clean Si(100)-p(2×2) buckled-dimer surface after addition of 1.7 H atoms per nm², recoil ejection of SiH from the surface, kick along the outward normal to the group SiH as a whole, which has 3 Si-Si bonds to the surface and whose Si lies 1.38 Å below the highest atom, 1.18 nm² cell at 0 K; DFT-r2SCAN (remark: this method missed its lab check on differences between elements' cohesive energies); energy to remove a neutral SiH fragment to infinity without any relaxation: 6.89 eV
rearranged form of bare monoclinic HfO2(001), then modified (added HCl: 0.9 per nm²), recoil ejection of OH from the surface, kick along the outward normal to the group OH as a whole, which has 2 O-Hf bonds to the surface and whose O lies 0.94 Å below the highest atom, 1.06 nm² cell at 0 K; r2SCAN+rVV10 on r2SCAN geometries (remark: not checked against measurements); energy to remove a neutral OH fragment to infinity without any relaxation: 6.43 eV
initially bare Al(111), then modified (added O: 10.9 per nm²), recoil ejection of Al from the surface, kick along the outward normal to the Al atom, which has 9 Al-Al and 3 Al-O bonds to the surface and lies 0.68 Å below the highest atom, 0.83 nm² cell at 0 K; r2SCAN+rVV10 on r2SCAN geometries (remark: the same calculation in r2SCAN missed its lab check on differences between elements' cohesive energies); neutral Al removal energy at frozen geometry: 8.22 eV
(110)-oriented molybdenum with 21.5 × 10¹⁴ hydrogen atoms/cm² added to its bare surface, recoil ejection of H from the surface, kick along the outward normal to the H atom, which has 2 H-Mo bonds to the surface and is outermost, 0.84 nm² cell at 0 K; PBEsol on r2SCAN geometries (remark: the same calculation in r2SCAN missed its lab check on differences between elements' cohesive energies); neutral H removal energy at frozen geometry: 2.79 eV
initially bare Ge(100), with buckled dimers (p(2×2)), then modified (added HF: 6.3 per nm²), recoil ejection of GeF2 from the surface, kick along the outward normal to the group GeF2 as a whole, which has 2 Ge-Ge bonds to the surface and whose Ge lies 3.38 Å below the highest atom, 1.28 nm² cell at 0 K; RPBE on r2SCAN geometries (remark: the same calculation in r2SCAN missed its lab check on differences between elements' cohesive energies); energy to remove a neutral GeF2 fragment to infinity without any relaxation: 1.72 eV
NH2/NH-terminated a-Si3N4, reconstructed, then dosed with HCl at 3.4 nm⁻², recoil ejection of SiCl(NH2) from the surface, kick along the outward normal to the group SiCl(NH2) as a whole, which has 2 Si-N bonds to the surface and whose Si lies 1.89 Å below the highest atom, 1.16 nm² cell at 0 K; DFT-r2SCAN (remark: not checked against measurements; a learned potential made the glass); energy to remove a neutral SiCl(NH2) fragment to infinity without any relaxation: 8.12 eV